DFT results

Crystal; Symmetry; Theory; Magnetization M [μB/atom]
Ti5CuSn3; P63/mcm; DFT-LDA; 0.00
CaSc2Se4; Fd-3m; r2SCAN meta-GGA; 0.00
Sr3SbBO3; P63/mmc; r2SCAN meta-GGA; 0.00
half-Heusler MgPdSb; F-43m; r2SCAN meta-GGA; 0.00
RaSeS; P-1; r²SCAN+rVV10; 0.00
LiMg3NbO6; C2; r²SCAN+rVV10; 0.00
AgAlS2 (silver aluminum disulfide); P3m1; r²SCAN+rVV10; 0.00
KLiO; Cmce; r2SCAN meta-GGA; 0.00
zinc aluminate spinel; -; DFT (PBEsol); 0.00
PbCl2F2; I4/mmm; r²SCAN+rVV10; 0.00
CeRh2; Fd-3m; DFT (PBE); 0.00
Th3CN2; Immm; r2SCAN meta-GGA; 0.00
TlTi6S8; P-3; r2SCAN meta-GGA; 0.00
KBCl4 (potassium tetrachloroborate); I-42m; r²SCAN+rVV10; 0.00
RaWS4; I-4; r²SCAN+rVV10; 0.00
hexagonal Ge8Sb2Te11; -; r²SCAN+rVV10; 0.00